| crystal | space group | case | method | volume [Å³ per atom] |
|---|---|---|---|---|
| TaV₂SiC₄ | P3m1, no. 156 | - | HISS | 11.5 |
| ZrWSe₃Te | P3m1, no. 156 | pressure: 4 GPa | rVV10 | 22.6 |
| Gd₃RhZn₂ | P4/mmm, no. 123 | - | HSE06 | 22.7 |
| Sc₄RuIr₃ | Im3̄m, no. 229 | - | PBEsol | 16.1 |